Calculated properties

Q: What does GGA-PBEsol give for an SnS-type monolayer of SiGeSeTe (Si and Te above, Ge and Se below) (in a form with the polar displacement turned along the zigzag axis, on the polar form's lattice) (remark: not checked against measurements; the gap closes, so it's sensitive to the k-mesh)?
A: The total energy with respect to the polar structure is 20.15 meV per 4-atom cell.

Q: What does transition-state theory with Eckart tunneling on PW6B95-D3(BJ)//ωB97X-D3(BJ) give for the gas-phase oxygen transfer Co(CH2CHCH2)(CO)2 + N2O → CoO(CH2CHCH2)(CO)2 + N2 (remark: the same calculation in ωB97M-V missed its lab check on rates; needs a change of spin, so may be far slower; another path, which needs no crossing of spins, may set the rate; a far lower saddle may exist)?
A: The log10 k_HPL (triplet pathway, T = 100 °C, k in cm³/molecule/s) is -28.9, the log10 k_HPL (triplet pathway, T = 200 °C, k in cm³/molecule/s) is -25.4, the log10 k_HPL (triplet pathway, T = 300 °C, k in cm³/molecule/s) is -23.1 and the log10 k_HPL (triplet pathway, T = 400 °C, k in cm³/molecule/s) is -21.4.

Task: estimate the r²SCAN result for interstitial B in BN (F-43m) (net spin 1 μB at charge 0 and 0 μB at charge -1).
Answer: ΔQ (0/-1) 0.41 amu^½ Å and largest shift in atomic position between the relaxed 0 and -1 charge states 0.04 angstrom

Task: estimate the r²SCAN+rVV10 result for the ligand transfer Cl* + BBr3 → Br* + BClBr2, which hands Br to a top Ni atom (originally bonded to 5 Cl) on NiCl2(10-14) (1.44 nm² cell).
Answer: bond length of the newly formed Br–Ni bond in the product state 2.43 angstrom

Task: estimate the r²SCAN result for a Ga atom (bonded to 5 O; 3.65 Å from the defect) at an O vacancy (charge +2; the missing O was bonded to 2 In and 2 Zn; nearest metals Zn at 2.2 Å, In at 2.2 Å, Zn at 2.6 Å, In at 2.6 Å and Ga at 3.3 Å) in amorphous InGaZnO_x (In/Ga/Zn molar ratio 5/1/6) (remark: not checked against measurements; a learned potential made the glass; without the cell's charged background, about 0.2 eV higher per unit of positive charge; with the core hole its sign may differ).
Answer: initial-state Ga 1s binding energy relative to the average for gallium in the defect-free film -0.20 eV and initial-state chemical shift of the Ga 1s XPS binding energy from the same atom's defect-free value 0.14 eV

Q: What does RPBE//rev-vdW-DF2 give for CH₃OH* → CH₂OH* + H* on Ru(0001) with 3.1 nm⁻² of preadsorbed N,N'-dimethylacetamidinate (1.59 nm² cell, Me-amd: N,N'-dimethylacetamidinate) (remark: not checked against measurements)?
A: The surface reaction energy ΔE, each adsorbate in its own cell is 0.93 eV.

Task: estimate the GGA-PBEsol result for Si-for-Ir substitution at the CSL interface of IrAl(110) and WC-type TaN(0001) (Ta-terminated) (one solute atom per 1.14 nm², matched at 9:16 surface cells, rotated by 5.9°, TaN strained by -0.4% and -4.2%) (remark: the same calculation in r2SCAN missed its lab check; an idealized interface, with no sites tried inside the TaN; the conductor would break within itself first).
Answer: Rice-Wang strengthening energy per solute atom (positive = strengthening, negative = embrittling), solute remaining on the IrAl surface -0.54 eV

Q: What does PBEsol on HSE06 geometries give for Sn(Ga)-Zn(Ga) in monoclinic Ga₂O₃ (charge +1, spin 1/2, on the Ga site with 4 O at a mean 1.84 Å and the Ga site with 6 O at a mean 2.00 Å, about Cs symmetry, nucleus: O with 1 Zn at 2.02 Å and 2 Ga at 2.05 Å, with the most spin)?
A: The isotropic ¹⁷O hyperfine constant A_iso is -22.9 MHz, the uniaxial hyperfine constant b of the oxygen-17 nucleus (A∥ = a + 2b) is -81.3 MHz, the electric quadrupole interaction constant eQV_zz/h of O-17 is -7.14 MHz and the local spin population from Voronoi analysis is 0.561 electrons.

Task: estimate the PW6B95-D3(BJ)//ωB97X-D3(BJ) result for the homogeneous gas-phase ligand metathesis RhF₆ + SiH₃N(CH₃)₂ → Rh(N(CH₃)₂)F₅ + SiH₃F (remark: not checked against measurements).
Answer: ΔH‡ for the quartet channel at T = 298 K referenced to the isolated reactants -183.5 kJ mol⁻¹

Task: estimate the rev-vdW-DF2 result for Al(N(CH3)2)3 adsorbed on Al/Sc-terminated Al3Sc(111) precovered with 5.4 I per nm² (2.03 nm² cell) (remark: the surface itself rearranges).
Answer: Bader charge on the adsorbate (net) -0.24 e, adsorption-induced work function change -0.38 eV and top harmonic vibrational frequency of the adsorbed species 3031 1/cm

Q: What does G0W0@ωB97X-D3(BJ)//ωB97X-D3(BJ) give for gaseous CHBrI (name: bromoiodomethyl radical) (remark: not checked against measurements)?
A: The BE of occupied level 1 (levels counted from the highest, degeneracies grouped) is 8.3 eV, the BE of occupied level 2 (levels counted from the highest, degeneracies grouped) is 10.2 eV, the BE of occupied level 3 (levels counted from the highest, degeneracies grouped) is 10.8 eV, the BE of occupied level 4 (levels counted from the highest, degeneracies grouped) is 11.0 eV, the BE of occupied level 5 (levels counted from the highest, degeneracies grouped) is 11.9 eV and the BE of occupied level 6 (levels counted from the highest, degeneracies grouped) is 13.0 eV.

Q: What does GGA-PBEsol give for the band of the antisymmetric deformation of GeH3 bonded to Ge (2 modes per cell) at the reacting site after the step GeH4(g) → GeH3* + H* (at the two atoms of one dimer (bare Ge and bare Ge)) on clean Ge(001)-(2×1) surface (2.6 nm² cell) (remark: not checked against measurements; the product may have lower forms; rough, from few k-points)?
A: The per-cell infrared absorption intensity summed over x and y in the surface plane is 91 km/mol.

Task: estimate the LC-ωPBE-D3(BJ)/SMD//B3LYP-D4 result for the aqueous oxidation of the Si-Ge bond of Si(GeH3)2(OH)-GeH3 (a cluster model of SiGe) by H2O2 with HF (3 further explicit waters, etchant at 1 mol/L, its parts already together, multistep oxidation) (remark: this method missed its lab check; a structure keeps a stray imaginary mode).
Answer: free energy of the second TS referenced to infinitely separated reactants (Ge–O forms, Si–Ge breaks, O–O breaks, 4 H transfers) at 25 °C 110.5 kJ mol⁻¹

Task: estimate the rev-vdW-DF2 result for a bilayer of WSiGeN4 (N-Ge-N-W-N-Si-N from the bottom) on WSiGeN4 (N-Si-N-W-N-Ge-N from the bottom) in AbBcBbA CbBaBbC stacking (sites lettered from the bottom, anions in capitals) (remark: not checked against measurements).
Answer: relative energy with respect to AbBcBbA BaAcAaB stacking 31.10 meV per unit cell, spacing of the atomic planes bounding the van der Waals gap 2.998 angstrom, wavenumber of the rigid-layer shear mode 8.9 1/cm and rigid-layer LBM frequency 22.9 1/cm

Task: estimate the optB88-vdW on rev-vdW-DF2 geometries result for an ordered monolayer of the alcohol C18H38O (R-OH → RO* + H*, R = octadecyl, H* on a surface anion) on clean MgO(100) surface (3.25 molecules per nm², 2 per cell) (remark: not checked against measurements; protons moved, so the layer isn't quite the equation's product).
Answer: ΔE_rxn per molecule (vs uncoated surface + gas, negative if favourable) -2.83 eV

Q: What does HSE06-D3(BJ)//r²SCAN+rVV10 give for the reaction H(g) + NH2* → NH* + H2(g) (abstraction by a radical) at a surface C atom on otherwise H-covered diamond(110) (a neighbouring C bears H, 1.07 nm² cell) (remark: r2SCAN+rVV10 missed its lab check on barriers)?
A: The activation energy from the adsorbed state is 0.18 eV, the apparent activation energy (TS relative to the separated reactants) is 0.15 eV, the reverse activation energy from the adsorbed products is 0.54 eV and the Ea,overall incl. desorption (largest energy increase from any state to a later one) is 0.18 eV.